compound; space group; functional; result
TmErH₂I₄; P6̄m2, #187; r2SCAN+rVV10 shifted to the HSE06 gap; "refractive index in the long-wavelength limit 2.32; high-frequency dielectric constant 5.37; optical constant n at 589 nm 2.42; Δn (long-wavelength limit) 0.025; birefringence at 589 nm 0.039; Abbe no. 18"
PbKBrF₂; Cmcm, #63; r2SCAN shifted to the HSE06 gap + spin-orbit coupling; "refractive index in the long-wavelength limit 1.83; high-frequency dielectric constant 3.35; optical constant n at 589 nm 1.88; Δn (long-wavelength limit) 0.036; birefringence at 589 nm 0.044; Abbe no. 23"
IrCo₂Hf₃; Cmmm, #65; r2SCAN; "σ_abs/V for a small spherical nanoparticle in water at λ = 400–700 nm 11 μm²/μm³; σ_abs/V for a small spherical nanoparticle in water at λ = 700–1350 nm 6.9 μm²/μm³"
Ga₃Zn₈La₃; C2/m, #12; r2SCAN; "C11 135 GPa; C12 39.3 GPa; C13 32.7 GPa; C22 144 GPa; C23 49.0 GPa; C33 130 GPa"
Ca3Ni2Cu2P4; P-3m1; r2SCAN; "Vzz(Ni) 4.15 ×10²¹ V/m²; Ni-site field-gradient asymmetry parameter 0.00; absolute value of eQV_zz/h at the nickel nucleus 16.3 MHz; max. NQR freq. (Ni) 8.13 MHz; Vzz(Cu) 10.2 ×10²¹ V/m²; Cu-site field-gradient asymmetry parameter 0.00"
Cs2CrF6; Fm-3m; r2SCAN+U shifted to the HSE06 gap; "refractive index in the long-wavelength limit 1.52; high-frequency dielectric constant 2.31; optical constant n at 589 nm 1.53; Abbe no. 46; direct-transition absorption onset at α = 1 × 10⁴ cm⁻¹ 3.37 eV; calculated absorption onset relative to the band gap 0.09 eV"
rubidium nickel trichloride; P6₃/mmc, #194; r2SCAN+U; "absolute value of eQV_zz/h at the nickel nucleus 0.838 MHz; max. NQR freq. (Ni) 0.419 MHz; Vzz(Cl) -8.21 ×10²¹ V/m²; Cl-site field-gradient asymmetry parameter 0.40; absolute value of eQV_zz/h at the chlorine nucleus 16.2 MHz; max. NQR freq. (Cl) 8.33 MHz"
scandium sesquiselenide; P2₁/m, #11; r2SCAN+rVV10; effective mass of electrons 0.92 m_0
C₂₆H₂₈N₆; P1̄, #2; r2SCAN+rVV10; ΔE(VB1–VB2) 0.03 eV
Rb2Pt(CN)4; Imma; r2SCAN; "a-axis electron effective mass 0.33 m_0; me*[010] 1.6 m_0; electron effective mass me* along the c direction 1.8 m_0"
MgIrPdSn; F-43m; r2SCAN; "reflectance at 450 nm 32 %; reflectance at 550 nm 42 %; reflectance at 633 nm 49 %; reflectance at 650 nm 51 %"
Zn₃SrGe₂; C2/m, #12; r2SCAN; "electron occupation of the 3d subshell per zinc atom 10; zinc 3d band centre (filled states only, Fermi level at zero) -7.99 eV; electron occupation of the 4s subshell per germanium atom 1.7; germanium 4s band centre (filled states only, Fermi level at zero) -8.94 eV; electron occupation of the 4p subshell per germanium atom 4.0; germanium 4p band centre (filled states only, Fermi level at zero) -3.16 eV"
Ra2LuIrO6; Fm-3m; r2SCAN; "Ir-site μ_spin magnitude (incl. SOC) 0.75 Bohr magnetons; net spin magnetisation including spin-orbit coupling 1.81 μB per formula unit"
RhRuCaGe₂; I4̄m2, #119; r2SCAN; "unscreened Drude plasma frequency ħω_p 3.89 eV; lowest bare plasma energy over all polarisations 3.53 eV; lowest plasmon energy 14.62 eV; αs (opaque sample) 51 %; fraction of daylight transmitted by a 10-nm-thick film 31 %; width of the hyperbolic frequency range 0.00 eV"
Ga₂Pt₉Nb; P4/mmm, #123; r2SCAN; "shear modulus of elasticity 84.4 GPa; Young's modulus (Y) 227 GPa; Poisson's ratio 0.34; density 18.1 g/cm³; bulk modulus under hydrostatic loading 243 GPa; universal anisotropy 0.20"
InBa₂; I4/mmm, #139; r2SCAN; ρλ figure of merit along the worst transport axis 88.5 ×10⁻¹⁶ Ω m²
C₁₃H₁₅ClN₂O₆; P2₁, #4; r2SCAN+rVV10 shifted to the HSE06 gap; "direct-transition absorption onset at α = 1 × 10⁴ cm⁻¹ 2.97 eV; calculated absorption onset relative to the band gap 0.00 eV; direct-transition absorption onset at α = 10 × 10⁴ cm⁻¹ 3.10 eV; direct optical absorption coefficient α at λ = 589 nm 0.00 per μm; η_max of an ideal 0.5 μm thick solar cell (direct transitions only) 4.5 %"
V₃Ta₂P₂; C2/m, #12; r2SCAN; "ωp 3.31 eV; Fermi-surface rms average of vF 2.82 ×10⁵ m/s; product of resistivity and mean free path 14.2 ×10⁻¹⁶ Ω m²; minimum plasma frequency 3.20 eV; max. plasma freq. 3.42 eV; best-axis ρλ 13.2 ×10⁻¹⁶ Ω m²"
AlZn₂MgBa; I4̄m2, #119; r2SCAN; "magnetic moment at the Ba site 0.06 Bohr magnetons; magnetic moment at the Mg site 0.04 Bohr magnetons"
CaMg4Zn2; R-3m; r2SCAN; "ωp 5.51 eV; Fermi-surface rms average of vF 7.32 ×10⁵ m/s; product of resistivity and mean free path 12.8 ×10⁻¹⁶ Ω m²; minimum plasma frequency 4.61 eV; max. plasma freq. 5.91 eV; best-axis ρλ 11.3 ×10⁻¹⁶ Ω m²"
PdPbBaF₆; Aea2, #41; r2SCAN; "Bader volume averaged over Ba sites 23.7 Å3; Bader volume averaged over Pb sites 21.3 Å3; Bader volume averaged over Pd sites 18.4 Å3; Bader volume averaged over F sites 15.0 Å3"
C₁₄H₁₁NO₄S; P1̄, #2; r2SCAN+rVV10; "Vzz(N) 5.61 ×10²¹ V/m²; N-site field-gradient asymmetry parameter 0.79; absolute value of eQV_zz/h at the nitrogen nucleus 2.77 MHz; max. NQR freq. (N) 2.62 MHz; Vzz(S) 3.40 ×10²¹ V/m²; S-site field-gradient asymmetry parameter 0.04"
Ce2O2BrCl; P4mm; r2SCAN+U; "E_hull 5 meV atom⁻¹; density 5.85 g/cm³"
zinc diselenite; C2/c, #15; r2SCAN; "Bader volume averaged over Zn sites 9.0 Å3; Bader volume averaged over Se sites 14.5 Å3; Bader volume averaged over O sites 13.9 Å3"